Calculated properties

trigonal RbPbAsCl6 (space group P312) was studied in HSE06 hybrid DFT, where its calculated lowest direct bandgap equals 3.95 eV, its calculated electronic band gap E_g with SOC included equals 3.73 eV and its calculated lowest direct energy gap with spin–orbit effects equals 3.73 eV.